Calculated properties

## reaction TiCpCl3* → TiCpCl2* + Cl* on Si-terminated C54-TiSi2(111) precovered with 7.3 CH3 per nm², 1.36 nm² cell
rev-vdW-DF2 results
remark: the barrier may be too high, as the path starts above the reactants' lowest state; the surface itself rearranges; counts from the reactant's rearranged layer; the top may be too high, as its layer is in a higher form than the reactant's; may include a further rebuilding of the surface
Ti-Cl distance in the transition state (breaking bond): 3.35 Å
magnitude of the transition state's imaginary frequency (rigid slab): 50 cm-1
net Bader charge on the adsorbate in the transition state: -0.70 e
zero-point correction to the forward barrier: -0.02 eV